| crystal | symmetry | functional | calculated Eg (direct) [eV] | calculated fundamental gap including spin–orbit effects [eV] |
|---|---|---|---|---|
| Sr3Bi2Se6 | R-3m | r2SCAN+rVV10 | 0.96 | 0.39 |